Simulation summary

We ran r²SCAN+rVV10 on Y5Pb3 (space group P63/mcm) and found that its bulk modulus is 65 GPa.

We ran DFT-r2SCAN on RhGe (space group Pnma) and found that its magnetic moment is 0.00 μB/atom.